Calculated properties

- indium gallium oxide (amorphous, 3 In per 1 Ga), O atom (bonded to 2 In and 1 Ga; 3.20 Å from the defect) at an O vacancy (charge 0; the missing O was bonded to 1 In and 2 Ga; nearest metals Ga at 1.5 Å, In at 1.9 Å, Ga at 2.4 Å, Ga at 2.7 Å and Ga at 3.5 Å): HSE06 on r2SCAN geometries (remark: such values missed their lab check; a learned potential made the glass) quadrupole coupling C_Q of ¹⁷O -5.22 MHz
- a-In–Ga–Zn–O with cation ratio In:Ga:Zn = 10:1:1, O atom (bonded to 4 In; 2.64 Å from the defect) at interstitial H (charge -1; as a hydroxyl; nearest metals In at 2.5 Å, In at 2.6 Å, In at 2.8 Å, In at 2.8 Å and Zn at 3.4 Å): r2SCAN (remark: such values missed their lab check; a learned potential made the glass; it may ionize in a larger cell; metals trap two of the electrons, and in HSE06 such forms are almost never as stable as charge +1) quadrupole coupling C_Q of ¹⁷O 1.32 MHz, field-gradient asymmetry η 0.70
- amorphous phase of InGaZnO₄ (3 K/ps quench), O atom (bonded to 1 In, 1 Ga and 1 Zn; 2.90 Å from the defect) at an O vacancy (charge 0; the missing O was bonded to 1 In, 1 Ga and 2 Zn; nearest metals Zn at 1.4 Å, Zn at 1.7 Å, In at 2.3 Å, Ga at 2.7 Å and Ga at 3.1 Å): HSE06 on r2SCAN geometries (remark: such values missed their lab check; a learned potential made the glass; includes a lasting rearrangement of the glass) quadrupole coupling C_Q of ¹⁷O -4.53 MHz
- a-In–Ga–Zn–O with cation ratio In:Ga:Zn = 4:2:3, O atom (bonded to 2 In and 2 Ga; to 1 In and 2 Ga without the defect; 2.36 Å from the defect) at an O vacancy holding two H (charge +2; as one H on metal and a hydroxyl; the missing O was bonded to 3 In; nearest metals In at 2.0 Å, In at 2.2 Å, In at 2.2 Å, Ga at 3.0 Å and Zn at 3.1 Å): LAK on r2SCAN geometries (remark: such values missed their lab check; a learned potential made the glass) quadrupole coupling C_Q of ¹⁷O 2.50 MHz
- a-In–Ga–Zn–O with cation ratio In:Ga:Zn = 3:1:2, O atom (bonded to 3 In and 1 Zn; 3.64 Å from the defect) at an O vacancy (charge +2; the missing O was bonded to 2 In and 1 Zn; nearest metals Zn at 2.0 Å, In at 2.3 Å, In at 2.6 Å, Ga at 3.2 Å and Zn at 3.3 Å): LAK on r2SCAN geometries (remark: such values missed their lab check; a learned potential made the glass) quadrupole coupling C_Q of ¹⁷O -1.81 MHz
- indium gallium oxide (amorphous, 1 In per 1 Ga), O atom (neighbours Ga at 1.87 Å (which has 4 O), Ga at 1.88 Å (4 O), Ga at 1.91 Å (3 O); 3.16 Å from the defect) at an O vacancy (charge 0; the missing O was bonded to 2 In and 1 Ga; nearest metals Ga at 1.5 Å, In at 1.7 Å, In at 2.7 Å, Ga at 3.1 Å and Ga at 3.2 Å): LAK on r2SCAN geometries (remark: such values missed their lab check; a learned potential made the glass) quadrupole coupling C_Q of ¹⁷O 4.68 MHz, field-gradient asymmetry η 0.66
- amorphous In-Ga oxide (In:Ga = 2:1), O atom (bonded to 2 In and 1 Ga at 1.86 to 2.12 Å) (the lower in coupling of 2 such), defect-free, quenched sample 2: HSE06 on r2SCAN geometries (remark: such values missed their lab check; a learned potential made the glass) quadrupole coupling C_Q of ¹⁷O 3.32 MHz
- a-In–Ga–Zn–O with cation ratio In:Ga:Zn = 1:1:2, O atom (bonded to 1 Ga and 2 Zn; 2.99 Å from the defect) at an O vacancy holding one H (charge +1; as H on metal; the missing O was bonded to 1 Ga and 2 Zn; nearest metals Ga at 1.8 Å, Zn at 2.0 Å, Zn at 2.5 Å, Zn at 3.5 Å and Zn at 3.7 Å): HSE06 on r2SCAN geometries (remark: such values missed their lab check; a learned potential made the glass) quadrupole coupling C_Q of ¹⁷O 5.14 MHz
- a-In–Ga–Zn–O with cation ratio In:Ga:Zn = 1:3:2, O atom (bonded to 2 Ga and 1 Zn; 3.02 Å from the defect) at an O vacancy (charge +2; the missing O was bonded to 2 Ga and 1 Zn; nearest metals Ga at 2.3 Å, Zn at 2.7 Å, Ga at 3.2 Å, Ga at 3.4 Å and Zn at 3.5 Å): r2SCAN (remark: such values missed their lab check; a learned potential made the glass) quadrupole coupling C_Q of ¹⁷O 4.80 MHz, field-gradient asymmetry η 0.74
- a-In–Ga–Zn–O with cation ratio In:Ga:Zn = 2:1:3, O atom (bonded to 1 In and 3 Zn; 3.97 Å from the defect) at an O vacancy holding one H (charge +1; as H on metal; the missing O was bonded to 2 In and 2 Zn; nearest metals In at 1.9 Å, Zn at 1.9 Å, In at 2.4 Å, Zn at 2.4 Å and Zn at 3.7 Å): HSE06 on r2SCAN geometries (remark: such values missed their lab check; a learned potential made the glass) quadrupole coupling C_Q of ¹⁷O -1.67 MHz
- indium gallium oxide (amorphous, 1 In per 2 Ga), O atom (bonded to 2 In and 2 Ga; 2.71 Å from the defect) at an O vacancy holding one H (charge +1; as H on metal; the missing O was bonded to 1 In and 3 Ga; nearest metals Ga at 2.1 Å, Ga at 2.1 Å, In at 2.2 Å, Ga at 2.4 Å and Ga at 3.2 Å): HSE06 on r2SCAN geometries (remark: such values missed their lab check; a learned potential made the glass) quadrupole coupling C_Q of ¹⁷O 1.65 MHz
- a-In–Ga–Zn–O with cation ratio In:Ga:Zn = 4:1:1, O atom (bonded to 4 In; 2.70 Å from the defect) at an O vacancy holding one H (charge +1; as H on metal; the missing O was bonded to 3 In and 1 Ga; nearest metals In at 2.2 Å, In at 2.2 Å, In at 2.3 Å, Ga at 2.4 Å and In at 3.1 Å): LAK on r2SCAN geometries (remark: such values missed their lab check; a learned potential made the glass) quadrupole coupling C_Q of ¹⁷O -2.15 MHz